Computed values

According to r²SCAN, Ag1 Au1 Ba1 S2 (space group Cmme) has a first-order pressure coefficient of the electronic gap of -91.6 meV/GPa, a calculated slope of E_g versus the natural logarithm of volume of 4.98 eV, a calculated dE_g^dir/d ln V of 4.98 eV and an incompressibility K of 54.4 GPa.

According to r2SCAN+U, Fe2P2O7·2H2O (space group P21/c) has a first-order pressure coefficient of the electronic gap of -32.1 meV/GPa, a calculated slope of E_g versus the natural logarithm of volume of 2.00 eV, a calculated dE_g^dir/d ln V of 2.00 eV, a logarithmic derivative of the magnetic moment with respect to volume of 0.01 and an incompressibility K of 62.2 GPa.

According to r²SCAN, Ca2GeAs2 (space group P21/c) has a first-order pressure coefficient of the electronic gap of 0.2 meV/GPa, a calculated slope of E_g versus the natural logarithm of volume of -0.01 eV, a calculated dE_g^dir/d ln V of 0.76 eV and an incompressibility K of 47.0 GPa.

At the r²SCAN level, Al1 Hf2 Ni2 Sb1 (space group I-42d) shows a first-order pressure coefficient of the electronic gap of 7.3 meV/GPa, a calculated slope of E_g versus the natural logarithm of volume of -1.02 eV, a calculated dE_g^dir/d ln V of -1.21 eV and an incompressibility K of 139 GPa.